Fe₅Rh₂Pt intermetallic (I4/mmm) | r2SCAN | n(Fe 3d) per atom summed over filled states: 6.6 | occupied Fe 3d band center relative to the Fermi level: -3.47 eV | n(Rh 4d) per atom summed over filled states: 8.4 | occupied Rh 4d band center relative to the Fermi level: -3.34 eV | n(Pt 5d) per atom summed over filled states: 9.0 | occupied Pt 5d band center relative to the Fermi level: -4.59 eV